First-principles data

At the r²SCAN level, a (100)-oriented Li₄CuGaSe₄ surface (space group P2₁/m) shows a γ_surf of 0.29 J m-2.
According to r2SCAN+rVV10, ThPa₃C₄ (space group P4/mmm) has a net spin moment of 0.00 μB/atom.
At the r2SCAN+rVV10 level, a (101)-oriented SbAsS₃ surface (space group Pnma) shows a γ_surf of 0.25 J m-2.
At the r²SCAN level, Mg₇Be₁₆N₁₅ (space group C2/m) shows a shear modulus μ of 165 GPa and an elastic modulus (E) of 385 GPa.
According to r²SCAN, Hf₉Si₈N₁₆ (space group P31m) has a crystallographic density D_x of 8.29 g cm⁻³, a ΔE vs. competing phases of 132 meV atom⁻¹, a crystal binding energy relative to isolated atoms of 6.58 eV/atom and a Fermi-level density of states of 0.11 per eV per atom.
According to r2SCAN+rVV10, Ta₁₅VW₁₆O₈₇Se (space group R3m) has a crystallographic density D_x of 6.44 g cm⁻³ and a crystal binding energy relative to isolated atoms of 6.85 eV/atom.
At the r²SCAN level, hexagonal tungsten carbide shows a shear modulus μ of 297 GPa and an elastic modulus (E) of 715 GPa. In experiments on it, the shear modulus is 282 GPa (hexagonal) and the Young's modulus is 696 GPa (simple hexagonal).
According to r²SCAN, BaZrTi5O3N5 (space group I4/mmm) has a calculated band gap E_g of 0.00 eV.
According to evGW0, BaIr2S4 (space group P21/m) has a calculated band gap E_g of 2.11 eV.
At the derived from HSE06, and from the study of self-trapping (r2SCAN, with the carrier's self-interaction removed), with any spin-orbit correction level, AlV₃O₉ (space group C2/c) shows a calculated band gap (including any spin-orbit correction) minus the self-trapped hole level depth of 2.82 eV.
According to HSE06, Cd₂NbSbO₇ (space group Imma) has a calculated band gap E_g of 3.60 eV.
According to the study of doping limits (r2SCAN+rVV10, against HSE06's band edges), CaSnN₂ (space group Pna2₁) has a p-type pinning level E_pin − E_VBM of 1.18 eV and an n-type Fermi-level limit below E_C of -0.59 eV.
At the r²SCAN level, Zr9S2 (space group I41/amd) shows a shear modulus μ of 54 GPa and an elastic modulus (E) of 140 GPa.
At the r2SCAN+rVV10 level, Ta₂Sn (space group P4/nmm) shows a crystallographic density D_x of 13.91 g cm⁻³, a crystal binding energy relative to isolated atoms of 6.72 eV/atom and a Fermi-level density of states of 0.469 per eV per atom.
According to r²SCAN, a (001)-oriented aluminum tantalate surface (space group C2/m) has a γ_surf of 0.94 J m-2.
At the r²SCAN level, Ni2Pt (space group I41/amd) shows a largest atomic magnetic moment of 0.96 Bohr magnetons, a magnetization of 0.66 T, an absolute spin polarisation at the Fermi level of 80 % and a lowest energy among non-FM spin configurations, referenced to FM of 40 meV per magnetic atom.